First-principles data

OH-terminated amorphous SiO₂ (4.1 OH nm⁻²), reaction [C2H3O2]* + Hf(NO3)4 → NO3* + [C2H3O2]Hf(NO3)3 at a full inhibitor layer of acetic acid (bound by AcOH + OH* → C2H3O2* + H2O; 3.4 per nm²), 1.45 nm² periodic slab, gas held at 10 Pa; transition-state theory on HSE06-D3(BJ)//r²SCAN+rVV10 (remark: not checked against measurements; an unconfirmed saddle; one patch of a glass that a learned potential made; the slab has a lower form; with estimated vibrations); log10 of the rate constant of the reaction from the adsorbed state in s⁻¹ (250 °C) -6.5
slab model of the orthorhombic Pca21 Hf₀.₅Zr₀.₅O₂ (001) surface (free-standing, 6 cation layers), polar axis along [001], Hf and Zr ordered in alternate layers, 1×2 supercell, OH⁻ and H⁺ adsorbed on the positive and negative faces respectively, 1 of each per 53 Å²; r²SCAN+rVV10 (remark: not checked against measurements); mean bond length of O bound to 2 cations (at the polarization's positive face) 1.98 Å; mean Bader charge of O bound to 2 cations (at the polarization's positive face) -1.25 e; mean bond length of O bound to 3 cations (at the polarization's positive face) 2.11 Å; mean Bader charge of O bound to 3 cations (at the polarization's positive face) -1.34 e; mean bond length of O bound to 4 cations (at the polarization's positive face) 2.26 Å; mean Bader charge of O bound to 4 cations (at the polarization's positive face) -1.38 e
hydroxylated (010) surface of β-Ga₂O₃ with OH densities of 5.8 nm⁻² (terminal) and 5.8 nm⁻² (bridging), surface O atom (bonded to 2 Ga, and to Hf of the adsorbate; 1.8 Å below the adsorbate-free surface's top heavy atom) beside the adsorbed product of the step O-H* + HfCl4 → O-HfCl3* + HCl, 0.73 nm⁻² coverage; r²SCAN ΔSCF on r²SCAN+rVV10 geometries (remark: its lab check passed, but had no case like this; the product may have lower forms); core-level O 1s binding energy (from the vacuum level of the adsorbate-free surface, calibrated to one measured line) 535.98 eV; core-level O 1s binding-energy shift (relative to the substrate's own line) 0.24 eV; initial-state part of the O 1s shift (relative to the substrate's own line) 0.26 eV; final-state (screening) part of the O 1s shift (relative to the substrate's own line) -0.02 eV
c-indium sesquioxide, N–Si complex (N(O)–Si(In)), charge +3, spin 1/2, on the In site with 6 O at a mean 2.19 Å, about C1 symmetry, nucleus: In with 5 O at 2.09 to 2.31 Å, 3.56 Å from the atom with the most spin; PBEsol on HSE06 geometries; net spin on the atom (in its Voronoi cell) -0.001 electrons
amorphous In-Ga-Zn-O (In:Ga:Zn = 5:1:3), O atom (bonded to 4 In; to 3 In and 1 Zn without the defect; 3.95 Å from the defect) at interstitial H (charge +1; as a hydroxyl; nearest metals Zn at 2.4 Å, In at 2.7 Å, In at 2.9 Å, In at 2.9 Å and In at 2.9 Å); DFT (r2SCAN) (remark: not checked against measurements; a learned potential made the glass; includes a lasting rearrangement of the glass; without the cell's charged background, about 0.2 eV higher per unit of positive charge; with the core hole its sign may differ); initial-state O 1s binding-energy shift (relative to its element's mean in the defect-free film) 0.09 eV; initial-state O 1s binding-energy shift (relative to the same atom without the defect) 0.39 eV
gas-phase dissociation PGMEA⁻ (in loosely held pieces) → CH3OCH2CHCH3⁻ (as loosely held pieces) + OAc, parent molecule: 1-methoxy-2-propyl acetate; ωB97M-V//ωB97X-D3(BJ) (remark: not checked against measurements; the ion is at best metastable); dissociation energy at 0 K 2.57 eV
tetragonal tungsten disilicide (I4/mmm), free-standing (110) nanofilm (thickness 0.68 nm), 3 atomic layers thick, [11̄1̄] transport direction, T = 300 K; DFT (r2SCAN) (remark: not checked against measurements); ballistic conductance per width (Fermi level shifted by -0.2 eV) 9.18 G₀/nm; ballistic conductance per width (Fermi level shifted by -0.1 eV) 8.56 G₀/nm; ballistic conductance per width (Fermi level shifted by +0.1 eV) 4.86 G₀/nm; ballistic conductance per width (Fermi level shifted by +0.2 eV) 3.62 G₀/nm
a-InGaZnO₄ at a low density of 5.53 g/cm³, Ga atom (bonded to 4 O; 2.84 Å from the defect) at interstitial H (charge +1; as a hydroxyl; nearest metals Ga at 2.4 Å, Ga at 2.5 Å, In at 2.7 Å, Ga at 2.8 Å and In at 3.5 Å); HSE06 on r²SCAN geometries (remark: such values missed their lab check; a learned potential made the glass); quadrupole coupling C_Q of ⁷¹Ga -18.8 MHz
the gas-phase reaction VO(OMe)3 → VO(OMe)2 + OMe; ωB97M-V//PBE0-D3(BJ) in PySCF (remark: not checked against measurements; unsure, as CCSD(T) disagrees); bond dissociation enthalpy at 298 K 325.0 kJ/mol
Mo(CH₂CHCHCH₂)₃(g) + 8 O₃(g) → Mo(s) + 12 CO₂(g) + 9 H₂(g); r²SCAN+rVV10//rev-vdW-DF2 (remark: this method missed its lab check, putting depositions too far uphill); electronic reaction energy -61.63 eV; reaction free energy with each gas at 1 bar (200 °C) -70.11 eV; reaction free energy with each gas at 1 bar (300 °C) -71.63 eV; reaction free energy with each gas at 1 bar (400 °C) -73.16 eV
hydrogenated amorphous silicon carbonitride (SiCN:H) with 39% H (modelled as Si36N22C28H54), reaction Si-H + H2S → Si-SH + H2 of one molecule with one Si-H bond, at one 1.49 Å bond picked for a low transition state, with the attacked Si bonded to 1 H, 2 N and 1 C, and the leaving H to 1 Si; r²SCAN+rVV10 (remark: the glass is a bond-switching model); zero-point correction to the energy of the molecule beside the bond before it reacts (relative to the free gas and the empty glass) 0.04 eV; zero-point correction to the reaction energy (from the free gas and the empty glass, with the by-product removed to the gas) -0.11 eV
N_O in amorphous In-Ga-Zn-O (In:Ga:Zn = 3:1:2), O site, defect-free cell: d(O–Ga) = 1.88 Å, d(O–Zn) = 1.98 Å, d(O–In) = 2.11, 2.27 Å; DFT (r2SCAN) (remark: a learned potential made the glass; not checked against measurements, and a related check on crystals missed; the RPA puts such levels lower in energy; one site in one model; may include the glass's own relaxation); transition level below conduction band (+1/-1) 0.78 eV
Au adatom on a free-standing 1H-MoTe₂ monolayer with a V_Te2 column vacancy (top and bottom Te of the same column missing); rev-vdW-DF2 on r²SCAN+rVV10 geometries (remark: the same calculation in r2SCAN+rVV10 missed its lab check); binding energy (at its deepest site, against the free atom, positive if bound) 2.80 eV; energy relative to the free atom (at the transition state for passing through) -2.08 eV; energy relative to an adatom on the pristine sheet (at its deepest site) -1.53 eV; energy relative to an adatom on the pristine sheet (at the transition state for passing through) -0.81 eV
Si(001)–SiO₂ interface model 2, Si atom (bonded to 3 O at 1.62 Å and 1 Si at 2.44 Å; 1.1 Å from the defect's centre; 2.3 Å into the amorphous SiO2 from the interface) at an O vacancy (charge 0; 1.4 Å into the amorphous SiO2 from the interface) in a stack; PBEsol ΔSCF on HSE06 geometries (remark: atoms' shifts narrowly missed their lab check; one small model of the interface; the frozen core made Si's shifts 12% too large in test molecules; includes this model's interface dipole); core-level Si 2p binding-energy shift (relative to the mean line inside the Si without the defect) 2.71 eV; initial-state part of the Si 2p shift (relative to the mean line inside the Si without the defect) 1.35 eV; final-state (screening) part of the Si 2p shift (relative to the mean line inside the Si without the defect) 1.36 eV
amorphous In-Zn-O with In:Zn = 2:1, O atom (neighbours Zn at 2.01 Å (which has 4 O), In at 2.11 Å (5 O), In at 2.20 Å (5 O), In at 2.32 Å (4 O); 3.29 Å from the defect) at an O vacancy (charge 0; the missing O was bonded to 3 In; nearest metals In at 1.4 Å, In at 2.1 Å, In at 2.4 Å, In at 3.3 Å and In at 3.3 Å); HSE06 ΔSCF on r²SCAN geometries (remark: not checked against measurements; a learned potential made the glass); core-level O 1s binding-energy shift (relative to its element's mean in the defect-free film) 0.41 eV
intermediate of the gas-phase ligand exchange Ir(C2H4)2Cp + AlCl3 → Ir(C2H4)2Cl + AlCpCl2, in the singlet state, with the new bonds and those yet to be cleaved; ωB97M-V//ωB97X-D3(BJ) (remark: not checked against measurements); enthalpy at 298 K relative to the separated reactants -0.8 kJ/mol